First-principles data

SOGGA run on In3SbSe2 (I4/mmm), neutral In-on-Se antisite, 30-atom cell finished: density of states within about 0.4 eV of the Fermi level = 0.311 states/eV per atom
WC run on Ag1 F6 V1 (R3̄, no. 148), neutral vanadium monovacancy, 32 atoms per supercell, pure elements as reference (remark: doubtful: it includes the strain energy of another functional's geometry) finished: formation energy = 14.2 eV
PET-MAD-S 1.6 (machine-learned potential) run on Zr3Se2 (I4/mmm) finished: bulk modulus = 74 GPa
r²SCAN+rVV10 run on Co1 Cu8(001) slab (I4/mmm, no. 139), 5.3 Å thick (remark: doubtful: it includes the strain energy of another functional's geometry) finished: surface energy = 2.1 J/m2
HSEsol run on Ta1 Ti2(101̄1) slab (P6/mmm, no. 191), 9.1 Å thick finished: calculated band gap = 0.0 eV
PET-OMat-S+D3(BJ) (machine-learned potential) run on ordered In₀.₂Ga₀.₈P₀.₈Sb₀.₂ (Imm2, no. 44) finished: volume = 23 Å³/atom
DFT-r2SCAN run on Ti4IrRh (P4/mmm), (101) surface, 11.6 Å film finished: calculated band gap = 0.0 eV
MACE-MPA-0 (machine-learned potential) run on Br6 Cs2 Ti1 Tl1 (I4/mmm, no. 139), substitutional iodine impurity at the bromine site, site fraction 1/18 finished: substitution energy = 0.6 eV
DFT-HSE06 run on Te1 Zn1 (P6₄22, no. 181), substitutional chromium impurity at the zinc site, site fraction 1/12 finished: calculated widest gap near the Fermi level = 0.808 eV, calculated gap between filled and empty levels = 0.808 eV, net spin moment of the cell = 4 μB, largest spin moment on one atom = 3.864 μB; vs lab value: undoped Te1 Zn1 (zincblende, F-43m): band gap = 2.3 eV
DFT-r2SCAN run on SrPt2B (P3212), Ga substituting for B, 1 in 9 finished: lattice constant a = 5.762 Å, lattice constant c = 7.494 Å, mean distance from the doped site to its 4 nearest neighbours = 2.437 Å, change in volume per atom = 2.396 %
DFT (LDA) run on Ni1 Si1 Th1(110) slab (I4₁md, no. 109), 5.7 Å thick finished: work function = 3.8 eV
PBE0+SOC run on Pb3 Se4 Sn1 (I4/mmm, no. 139) finished: calculated widest gap near the Fermi level = 0.544 eV, calculated gap between filled and empty levels = 0.544 eV